4H-SiC/SiO2 heterostructure formed on the polar faces, Si atom (bonded to 3 O at 1.64 to 1.66 Å and 1 Si at 2.59 Å; 1.9 Å from the defect's centre; 2.1 Å into the amorphous SiO2 from the interface at the Si face (0001) of 4H-SiC) at an O vacancy with added F (charge -1; 0.8 Å into the amorphous SiO2 from the interface at the Si face (0001) of 4H-SiC) in a stack by r2SCAN ΔSCF on HSE06 geometries (remark: atoms' shifts narrowly missed their lab check; one small model of the interface; the passivant doesn't stay bonded at the defect; the frozen core made Si's shifts 12% too large in test molecules; includes this model's interface dipole) => shift in the silicon 2p core-electron binding energy from its mean inside the pristine 4H-SiC 1.03 eV
Si(001)–SiO2 interface model 3, Si atom (bonded to 3 Si at 2.32 to 2.36 Å; 2.1 Å from the defect's centre; 4.6 Å into the Si from the interface) at a Si vacancy (charge -2; 3.4 Å into the Si from the interface) in a stack by PBEsol ΔSCF on HSE06 geometries (remark: atoms' shifts narrowly missed their lab check; one small model of the interface; the frozen core made Si's shifts 12% too large in test molecules; not converged with the cell's size) => ΔE_B(Si 2p) relative to the same atom in the defect-free system -1.02 eV, initial-state term of ΔE_B(Si 2p) relative to the same atom in the defect-free model -0.82 eV